Calculated properties

formula & symmetry & system & experiment & method & remark & result \\
\hline
La2AsN & P4/mmm & +2.4% uniaxial strain along [110], other dimensions held & - & r2SCAN meta-GGA & - & E$_{strain}$ 7.218 meV per atom; σ$_{uniaxial}$ (tensile > 0) 3.779 GPa \\
NaC$_9$H$_7$O$_7$ & P-1 & -1.5% [001] uniaxial strain, lateral dimensions fixed & - & r2SCAN+D3(BJ) & - & ε(0) 4.5 \\
C$_{12}$H$_{10}$P$_2$Te$_2$ & P1 & at 4 GPa & - & DFT-LDA & doubtful: the gap is so narrow that the bands may be inverted & directionally averaged hole effective mass (harmonic mean) 0.767 m_e \\
TaNb$_2$Co$_8$Al & R3m & uniaxial [0001] strain of -0.5% & - & MACE-MPA-0 (machine-learned potential) & - & E$_{strain}$ 0.200 meV per atom; σ$_{uniaxial}$ (tensile > 0) -1.031 GPa \\
TaW4 & I4/m & - & - & DFT-LDA & - & density of states within about 0.2 eV of the Fermi energy 0.378 states/eV per atom \\
Mn$_2$NiPdAl$_4$ & Pmmm & +4.5% biaxial strain parallel to (001) & - & SOGGA & - & net spin moment 0.56 μB/atom \\
RbKCdO$_2$ & I4mm & +3% biaxial strain parallel to (001) & - & revTPSS & - & CBM effective mass 0.68 m_e \\
LaYRh$_2$In$_4$ & C2/m & - & - & optB88-vdW & - & density of states within about 0.4 eV of the Fermi energy 0.517 states/eV per atom \\
Ba$_2$Cu$_2$PAs & P-6m2 & -1.5% biaxial strain parallel to (10-10) & - & r2SCAN meta-GGA & - & lattice constant c 9.079 Å; theoretical density 5.920 g/cm³; mean nearest-neighbour (NN) spacing 2.731 Å; shortest P–neighbor distance in the first coordination shell 2.433 Å; maximum first-shell P–neighbour separation r$_{max}$ 2.505 Å; strain along the (10-10) plane normal 0.909 % \\
krypton & Fm-3m & - & Kr (solid, Fm-3m): band gap 11.7 eV & DFT-LDA & - & calculated direct band gap 6.790 eV \\
GaVS$_4$ & Pnc2 & - & - & PET-OMAD-S (machine-learned potential) & - & bulk modulus K 75 GPa \\
CoPt2Cu & P4/mmm & - & - & DFT-LDA & doubtful: it includes the strain energy of another functional's geometry & formation energy from the elements -0.08 eV/atom \\
Cs2NiCl5 & P4/mmm & - & - & r2SCAN meta-GGA & - & directionally averaged hole effective mass (harmonic mean) 0.970 m_e; G$_H$ 9.00 GPa; polycrystalline Young's modulus (Hill) 22.14 GPa; maximum local spin moment 0.808 μ_B; ν (Hill average) 0.231; polycrystalline longitudinal elastic wave velocity v$_l$ 2.832 km s⁻¹ \\
Zr$_4$PtCu & I422 & +1% biaxial strain parallel to (100) & - & MACE-MPA-0 (machine-learned potential) & - & volume per atom 20.2 Å3/atom \\
GeSc$_2$Te$_4$ & I-4 & - & - & DFT (PBEsol) & - & directionally averaged hole effective mass (harmonic mean) 0.698 m_e \\
Cu$_6$Hf$_2$TaAs$_6$ & P-31m & - & - & r2SCAN meta-GGA & - & calculated energy band gap 0.00 eV \\